Simulation summary

r²SCAN gives Y2CSb [R-3m] a mean Bader basin volume (Y) of 15.4 Å³, a mean Bader basin volume (C) of 21.0 Å³ and a mean Bader basin volume (Sb) of 36.6 Å³. r²SCAN gives SrFeNiAs2 [I-4m2] a mean Bader basin volume (Sr) of 18.9 Å³, a mean Bader basin volume (Fe) of 12.7 Å³, a mean Bader basin volume (Ni) of 13.8 Å³ and a mean Bader basin volume (As) of 24.7 Å³. r2SCAN+rVV10 predicts that ZrTeS2 [P21/m] has a mean Bader basin volume (Zr) of 12.8 Å³, a mean Bader basin volume (Te) of 33.1 Å³ and a mean Bader basin volume (S) of 23.7 Å³. r2SCAN+rVV10 predicts that C30H26CuN4O4 [P-1] has a mean Bader basin volume (N) of 13.2 Å³, a mean Bader basin volume (H) of 6.2 Å³, a mean Bader basin volume (Cu) of 12.6 Å³, a mean Bader basin volume (C) of 10.0 Å³ and a mean Bader basin volume (O) of 16.3 Å³. r²SCAN predicts that LiIn [Fd-3m] has a mean Bader basin volume (Li) of 4.1 Å³ and a mean Bader basin volume (In) of 35.6 Å³. r²SCAN predicts that HfTaN [P3m1] has a mean Bader basin volume (Hf) of 13.5 Å³, a mean Bader basin volume (Ta) of 18.4 Å³ and a mean Bader basin volume (N) of 10.9 Å³. r²SCAN gives Gd2Fe3Si5 [P4/mnc] a mean Bader basin volume (Gd) of 16.0 Å³, a mean Bader basin volume (Fe) of 12.8 Å³ and a mean Bader basin volume (Si) of 15.6 Å³. r2SCAN+U predicts that Mg4W2O9 [C2/c] has a mean Bader basin volume (Mg) of 4.7 Å³, a mean Bader basin volume (W) of 9.9 Å³ and a mean Bader basin volume (O) of 13.5 Å³. r²SCAN gives Ag2BeSiSe4 [I-4] a mean Bader basin volume (Ag) of 22.5 Å³, a mean Bader basin volume (Be) of 2.4 Å³, a mean Bader basin volume (Si) of 8.7 Å³ and a mean Bader basin volume (Se) of 30.7 Å³. r2SCAN+rVV10 gives CaAgSeBr [R-3m] a mean Bader basin volume (Ag) of 20.4 Å³, a mean Bader basin volume (Ca) of 13.8 Å³, a mean Bader basin volume (Se) of 29.5 Å³ and a mean Bader basin volume (Br) of 40.9 Å³. r2SCAN+U predicts that CaZnMn(AsO4)2(OH)·H2O [P1] has a mean Bader basin volume (Ca) of 12.2 Å³, a mean Bader basin volume (Zn) of 8.7 Å³, a mean Bader basin volume (Mn) of 7.9 Å³, a mean Bader basin volume (H) of 1.2 Å³, a mean Bader basin volume (As) of 7.6 Å³ and a mean Bader basin volume (O) of 14.0 Å³. r²SCAN predicts that ordered Zr2.5Ti2.5Sn3 [Amm2] has a mean Bader basin volume (Zr) of 18.8 Å³, a mean Bader basin volume (Ti) of 13.0 Å³ and a mean Bader basin volume (Sn) of 28.6 Å³. r²SCAN predicts that Mg5NiCu4 [P4/mmm] has a mean Bader basin volume (Mg) of 5.7 Å³, a mean Bader basin volume (Ni) of 23.6 Å³ and a mean Bader basin volume (Cu) of 24.2 Å³. r2SCAN+rVV10 gives RbSrYCl6 [P-31c] a mean Bader basin volume (Rb) of 29.1 Å³, a mean Bader basin volume (Sr) of 19.0 Å³, a mean Bader basin volume (Y) of 13.9 Å³ and a mean Bader basin volume (Cl) of 37.9 Å³. r2SCAN+rVV10 gives ordered Cd0.25Zn0.75Se [P-4m2] a mean Bader basin volume (Cd) of 21.4 Å³, a mean Bader basin volume (Zn) of 14.7 Å³ and a mean Bader basin volume (Se) of 31.3 Å³. r²SCAN predicts that LaNiSb [F-43m] has a mean Bader basin volume (La) of 22.1 Å³, a mean Bader basin volume (Ni) of 17.1 Å³ and a mean Bader basin volume (Sb) of 32.8 Å³.